DFT results

Sn4GeSi3 in Amm2 by DFT-LDA → calculated energy gap between occupied and unoccupied states 0.000 eV
In4PAs3 in Pm, sulfur substitutional on phosphorus, substituted fraction x = 1/4 by rev-vdW-DF2 → calculated energy gap between occupied and unoccupied states 0.000 eV
NiVO4 in Imma, tungsten substitutional on vanadium, substituted fraction x = 1/6 by r2SCAN+rVV10 → calculated energy gap between occupied and unoccupied states 0.000 eV
Ta2Nb4As3P3 in C2, neutral arsenic on the niobium site (site 3 of 3), 36-atom host supercell by DFT (PBEsol) → calculated energy gap between occupied and unoccupied states 0.000 eV
Ge5S2SeTe2 in Cm by WC → calculated energy gap between occupied and unoccupied states 0.000 eV
Cd3Zn4O7 in R3m, neutral zinc vacancy defect (site 3 of 4), 42-atom host supercell by AM05 (remark: doubtful: the moment doesn't fit the electron count, so bands are partly filled on this k-mesh) → calculated energy gap between occupied and unoccupied states 0.000 eV
antiperovskite Sr3NBi, phosphorus substitutional on nitrogen, substituted fraction x = 1/7 by WC → calculated energy gap between occupied and unoccupied states 0.134 eV
Fe3Al2Si3 in P-1, zirconium substitutional on aluminum (13-fold site), substituted fraction x = 1/8 by DD-PBE0 → calculated energy gap between occupied and unoccupied states 0.191 eV, net spin magnetization integrated over the cell 1 Bohr magnetons, max. atomic spin moment m_s 0.558 Bohr magnetons
InGa5AlAs7 in R3m, neutral arsenic vacancy defect (site 1 of 7), 42-atom host supercell by AM05 → calculated energy gap between occupied and unoccupied states 0.000 eV
NbOsSb in F-43m, neutral osmium interstitial, 24-atom host supercell by vdW-DF (remark: doubtful: the moment doesn't fit the electron count, so bands are partly filled on this k-mesh) → calculated energy gap between occupied and unoccupied states 0.000 eV
In6N4PAs in P3m1, neutral arsenic on the indium site (site 5 of 6), 36-atom host supercell by HSE06 hybrid DFT → calculated energy gap between occupied and unoccupied states 0.000 eV, max. atomic spin moment m_s 0.000 Bohr magnetons
Ga4As3Sb in Pmm2 by DFT-LDA → calculated energy gap between occupied and unoccupied states 0.036 eV
chalcopyrite CuTlS2, neutral thallium on the sulfur site, 32-atom host supercell by HSE06 hybrid DFT → calculated energy gap between occupied and unoccupied states 0.000 eV
chalcopyrite copper indium ditelluride, zirconium substitutional on indium, substituted fraction x = 1/10 by r2SCAN meta-GGA → calculated energy gap between occupied and unoccupied states 0.165 eV
Cs2Pt3S4 in Fmmm, Cl substituting for S, 1 in 16 by HSE06 hybrid DFT → calculated energy gap between occupied and unoccupied states 0.987 eV, net spin magnetization integrated over the cell 1 Bohr magnetons, max. atomic spin moment m_s 0.224 Bohr magnetons
Cd3Se2Te in P31m, antimony substitutional on cadmium (next to 4 Se), substituted fraction x = 1/18 by r2SCAN0 → calculated energy gap between occupied and unoccupied states 1.836 eV, net spin magnetization integrated over the cell 1 Bohr magnetons, max. atomic spin moment m_s 0.531 Bohr magnetons